r2SCAN+DMFT at 600 K with a fixed double counting, paramagnetic gives RhFe<sub>2</sub> (Cmmm) a band gap of the paramagnetic state from DMFT of 0.0 eV, a largest equal-time local moment along one axis in DMFT of 2.80 Bohr magnetons and a largest long-lived local moment along one axis in paramagnetic DMFT of 2.57 Bohr magnetons.
r2SCAN meta-GGA gives Sn<sub>6</sub>ZnTi (Pbcm) a density of 6.90 g/cm^3, an energy relative to competing phases of 77 meV per atom, an E<sub>coh</sub> per atom of 3.24 eV atom⁻¹ and a D(E<sub>F</sub>) of 0.26 per eV per atom.
r2SCAN meta-GGA predicts that Al<sub>2</sub>CoMn<sub>5</sub>Ta<sub>4</sub> (P-4m2) has a r2SCAN saturation magnetization μ_0M_s of 0.27 T.
r2SCAN meta-GGA gives Mo<sub>2</sub>Nb<sub>3</sub>C (P4/nmm) a density of 8.86 g/cm^3, an energy relative to competing phases of 124 meV per atom, an E<sub>coh</sub> per atom of 6.59 eV atom⁻¹ and a D(E<sub>F</sub>) of 0.79 per eV per atom.
r2SCAN+rVV10 predicts that VAu<sub>2</sub>Sb (I4/mmm) has a density of 12.78 g/cm^3, an energy relative to competing phases of 171 meV per atom, an E<sub>coh</sub> per atom of 3.81 eV atom⁻¹ and a D(E<sub>F</sub>) of 0.73 per eV per atom.
r2SCAN meta-GGA predicts that Ca<sub>5</sub>SiAs<sub>2</sub> (Pnma) (no spin) has an E<sub>form</sub> of -1.04 eV atom⁻¹.
r2SCAN meta-GGA gives the (210) facet of Ni<sub>2</sub>Y (Fd-3m) (no spin) a specific surface energy of 1.68 J/m2.
r2SCAN+rVV10 gives CuLaSiTe<sub>4</sub> (P-1) a density of 5.78 g/cm^3, an energy relative to competing phases of 91 meV per atom, an E<sub>coh</sub> per atom of 3.99 eV atom⁻¹ and a D(E<sub>F</sub>) of 0.21 per eV per atom.
r2SCAN meta-GGA predicts that the (112) surface of B2S (I41/amd) (remark: may be polar) has a specific surface energy of 1.87 J/m2.
r2SCAN meta-GGA gives the (010) facet of Fe<sub>6</sub>SiB (P2<sub>1</sub>/m) a specific surface energy of 2.17 J/m2.
r2SCAN meta-GGA predicts that Ni<sub>9</sub>CoY<sub>2</sub> (Cmmm) has an E<sub>form</sub> of -0.27 eV atom⁻¹.
r2SCAN+rVV10 predicts that In<sub>2</sub>BiYO<sub>6</sub> (Pmn2<sub>1</sub>) has a cell volume per atom of 13.2 Å³/atom.
r2SCAN+rVV10 predicts that BiInHfSe (P-3m1) has an E<sub>form</sub> of -0.41 eV atom⁻¹.
B3LYP predicts that W<sub>8</sub>In<sub>4</sub>O<sub>27</sub> (Cmm2) has a cell volume per atom of 14.8 Å³/atom.
r2SCAN meta-GGA gives ErFe4P2 (P42/mnm) a cell volume per atom of 13.6 Å³/atom.
r2SCAN meta-GGA gives Cu2ZrO3 (P-1) an E<sub>form</sub> of -2.07 eV atom⁻¹.